[DFT-HSE06] 4H-silicon carbide, Mg–O defect pair (Mg_Si–O_i), 4H polytype, charge -1, spin 1/2, on the quasi-cubic site of Si, about Cs symmetry, nucleus: C with 3 Si at 1.82 to 1.84 Å and 1 Mg at 2.07 Å, 3.17 Å from the atom with the most spin: ¹³C hyperfine A-tensor eigenvalue closest to zero = 21.1 MHz, intermediate-magnitude principal value of the ¹³C hyperfine tensor = 21.3 MHz, ¹³C hyperfine tensor eigenvalue with the largest absolute value = 38.6 MHz, part of the ¹³C hyperfine constant a_iso due to core-electron spin polarization = -5.92 MHz